{"compound": "BaSrNF", "space_group": "R3m", "system": "(11-20) surface, ending in BaSrNF over BaSrNF, from the bulk band edges", "method": "r2SCAN", "electron affinity [eV]": -0.1}
{"compound": "KSb2(PO4)(SO4)2", "space_group": "P-1", "system": "(011) surface, ending in K over O, from the bulk band edges", "method": "HSE06", "electron affinity [eV]": 1.3}
{"compound": "In2Te2S", "space_group": "Imm2", "system": "(110) surface, ending in Te over In, from the bulk band edges", "method": "r2SCAN+rVV10", "electron affinity [eV]": 4.5}
{"compound": "tetragonal SrCaMo2O8", "space_group": "I-4m2, #119", "system": "(101) facet, O-terminated, with Mo, O and 2 O beneath, from the bulk band edges", "method": "r2SCAN", "electron affinity [eV]": 5.2}
{"compound": "rhombohedral Ba3Gd4O9", "space_group": "R32, #155", "system": "(0001) facet, Gd-terminated, with 3 O beneath, from the bulk band edges", "method": "HSE06", "electron affinity [eV]": -1.9}
{"compound": "HfSe2S", "space_group": "P21/m", "system": "(100) surface, ending in Se over Hf, from the bulk band edges", "method": "r2SCAN+rVV10", "electron affinity [eV]": 4.8}
{"compound": "1:2 ordered perovskite Ba3MgNb2O9", "system": "(0001) facet, terminated by a half layer of Mg, with BaO3 beneath, from the bulk band edges", "method": "r2SCAN", "electron affinity [eV]": 0.8}
{"compound": "α-Sr2V2O7", "space_group": "P-1", "system": "(010) surface, ending in O over 2 O, from the bulk band edges", "method": "HSE06", "electron affinity [eV]": 3.5}
{"compound": "Bi14Mo5O36", "space_group": "C2", "system": "(100) surface, ending in BiO over O, from the bulk band edges", "method": "r2SCAN", "electron affinity [eV]": 3.4}
{"compound": "orthorhombic CuGaTeS", "space_group": "I212121, #24", "system": "(011) facet, S-terminated, with Ga beneath, from the bulk band edges", "method": "HSE06", "electron affinity [eV]": 4.3}
{"compound": "monoclinic AgMoO2(PO4)", "space_group": "P21/c, #14", "system": "(010) facet, Ag-terminated, with O and AgO beneath, from the bulk band edges", "method": "r2SCAN", "electron affinity [eV]": 5.0}
{"compound": "AgInP2O7", "space_group": "P21/c", "system": "(001) surface, ending in half a plane of O over half a plane of O, P, P, O, O, half a plane of O, half a plane of O, O, Ag, 2 In, Ag, O, 2 O, 2 O, O, O, P, P, P, P, O, O, 2 O, 2 O and O, from the bulk band edges", "method": "HSE06", "electron affinity [eV]": 6.7}
{"compound": "orthorhombic Ba4In6O13", "space_group": "Iba2, #45", "system": "(100) facet, terminated by a half layer of O, with O beneath, from the bulk band edges", "method": "r2SCAN", "electron affinity [eV]": 4.5}
{"compound": "monoclinic SnIrS", "space_group": "P21/c, #14", "system": "(100) facet, S-terminated, with Ir beneath, from the bulk band edges", "method": "r2SCAN", "electron affinity [eV]": 4.6}
{"compound": "monoclinic KHC2O4", "space_group": "P21/c, #14", "system": "(10-2) facet, K-terminated, with HCO3 beneath, from the bulk band edges", "method": "r2SCAN+rVV10", "electron affinity [eV]": 2.9}
{"compound": "orthorhombic Cs2SiAs2", "space_group": "Ibam, #72", "system": "(130) facet, Cs-terminated, with As and CsAs beneath, from the bulk band edges", "method": "r2SCAN+rVV10", "electron affinity [eV]": 0.5}
{"compound": "DyAlO3 perovskite", "system": "(110) facet, O-terminated, with a half layer of O and Dy beneath, from the bulk band edges", "method": "HSE06", "remark": "4f levels left out", "electron affinity [eV]": 0.3}
{"compound": "triclinic Ag3Cu3P2S8", "space_group": "P1, #1", "system": "(01-1) facet, AgS-terminated, with AgS and Cu beneath, from the bulk band edges", "method": "r2SCAN", "electron affinity [eV]": 3.6}
{"compound": "alpha′H-Ca2SiO4", "system": "(010) facet, terminated by a half layer of Ca, with O beneath, from the bulk band edges", "method": "r2SCAN", "electron affinity [eV]": 0.0}
{"compound": "rhombohedral BiSiSe3", "space_group": "R-3, #148", "system": "(0001) facet, terminated by 3 Se, with Si beneath, from the bulk band edges", "method": "HSE06", "electron affinity [eV]": 4.3}
{"compound": "monoclinic Rb2Ni(SeO4)2·6H2O", "space_group": "P21/c, #14", "system": "(100) facet, O-terminated, with O and RbH3 beneath, from the bulk band edges", "method": "r2SCAN+U", "electron affinity [eV]": 2.5}
{"compound": "tetragonal AgCuAl2Te4", "space_group": "I-4, #82", "system": "(102) facet, AgCuAl2Te3-terminated, with Te beneath, from the bulk band edges", "method": "HSE06", "electron affinity [eV]": 3.4}
{"compound": "orthorhombic RbLi6(BO3)2F", "space_group": "Pnma, #62", "system": "(100) facet, Li4O2-terminated, with F beneath, from the bulk band edges", "method": "r2SCAN", "electron affinity [eV]": -0.4}
{"compound": "orthorhombic CaReO4Cl·2H2O", "space_group": "Cmcm, #63", "system": "(001) facet, O-terminated, with CaReO2Cl beneath, from the bulk band edges", "method": "HSE06", "electron affinity [eV]": 3.5}